DFT results

- Co3RuPd4Si4 in I-42m: DFT (PBEsol) (remark: doubtful: the cell and its end members may not have kept one structure) enthalpy of mixing ΔH_mix from the P4/nmm end members CoPdSi and RuPdSi 7.843 meV atom⁻¹